GW (G0W0@HSE06) gives TlGaF6 (space group R-3) (+1.5% biaxial strain in the (0001) plane) a calculated smallest direct gap of 6.847 eV.